monoclinic IGZO [No. 10], Li<sub>Zn</sub>–Sn<sub>Ga</sub>, Ga and Zn ordered in rows, charge +1, spin 1/2, about C1 symmetry, nucleus: In with 6 O at 2.15 to 2.24 Å, 4.61 Å from the atom with the most spin; r²SCAN on HSE06 geometries (remark: the isotropic part lacks core polarization); isotropic hyperfine coupling constant a<sub>iso</sub> for ¹¹⁵In: -39.2 MHz; ¹¹⁵In dipolar hyperfine coupling T (A∥ = A<sub>iso</sub> + 2T): 0.69 MHz
bixbyite In2O3 [Ia-3], Zn on In's site next to Zr on In's site, charge +1, spin 1/2, on the In site with 6 O at a mean 2.19 Å and the In site with 6 O at a mean 2.19 Å, about C1 symmetry, nucleus: In with 6 O at 2.12 to 2.26 Å, 2.26 Å from the atom with the most spin; DD-PBE0 on HSE06 geometries (remark: the isotropic part lacks core polarization); isotropic hyperfine coupling constant a<sub>iso</sub> for ¹¹⁵In: -60.1 MHz; ¹¹⁵In dipolar hyperfine coupling T (A∥ = A<sub>iso</sub> + 2T): -2.29 MHz